## tetragonal Mg₆SnSiO₂ in P4/mmm
hybrid DFT (HSE06) results
average DOS within approximately ±0.2 eV of the Fermi level: 0.044 states/eV per atom

## rhombohedral Pt₅Zn₃ in R3̄m, at the lattice parameters of Pt₅Au₃
DFT (PBEsol) results
calculated band gap: 0.00 eV

## orthorhombic ZrMoSi in Pnma, +1% (100) biaxial strain
GAM results
average volume per atom: 16.5 Å^3/atom

## hexagonal Sc₃Zn₄Si₂ in P6̄2m
DFT (r2SCAN) results
average DOS within approximately ±0.2 eV of the Fermi level: 0.343 states/eV per atom
VRH shear modulus G: 78.19 GPa
E_VRH: 186.9 GPa
elastic stiffness c11: 192.3 GPa
elastic stiffness c12: 46.44 GPa
elastic stiffness c13: 64.11 GPa

## orthorhombic NiAgCu₁₂Ge₂ in Imm2, -3.6% (001) biaxial strain
DFT (r2SCAN) results
average DOS within approximately ±0.4 eV of the Fermi level: 0.322 states/eV per atom
average in-plane stress (tensile positive): -8.957 GPa

## C6H16Ga2Cl4N2 in P-1, on the lattice of C6H16Al2Cl4N2
sX-LDA results
calculated minimum direct band gap: 5.930 eV

## V9MoW in Cm, at 3 GPa
DFT (PBEsol) results
average DOS within approximately ±0.4 eV of the Fermi level: 1.328 states/eV per atom

## BaZnSb2 in P4/nmm, +2.4% biaxial strain in the (001) plane
HSE12s results
strain energy per atom: 10.05 meV per atom
average in-plane stress (tensile positive): 2.089 GPa

## trigonal Mg₃Cd₂ZnO₆ in P3m1
DFT (PBEsol) results
calculated band gap: 0.17 eV

## monoclinic ordered Ga₀.₈Al₀.₂Sb in Cm
DFT (PBEsol) results
remark: doubtful: it relaxed to a cell whose proportions differ from the given one's by over 8%
VRH shear modulus G: 30.55 GPa
E_VRH: 76.67 GPa
elastic stiffness c11: 98.06 GPa
elastic stiffness c12: 31.96 GPa
elastic stiffness c13: 26.19 GPa

## rhombohedral TaTe₂ in R3̄m
BEEF-vdW results
ΔE_f: -0.27 eV per atom

## monoclinic BeSnPBi in Cc
PET-OMAD-S (machine-learned potential) results
average volume per atom: 24.1 Å^3/atom

## Ag3NpO4 in Fmmm
SevenNet-l3i5 (machine-learned potential) results
lowest q = 0 optical phonon frequency ν_opt (minus sign if imaginary): -150.9 cm-1

## In3BiTe2 in I4/mmm
MACE-MPA-0 (machine-learned potential) results
lowest q = 0 optical phonon frequency ν_opt (minus sign if imaginary): 10.61 cm-1

## TiZnCd2 in P4/mmm, on the lattice of TiZnIn2
HSE03 results
remark: doubtful: differences from other cells or methods may come from unequal k-meshes, smearings or other settings
elastic stiffness c44: 55.02 GPa

## tetragonal Co₃Ni in P4/mmm
DFT-LDA results
ΔE_f: 0.01 eV per atom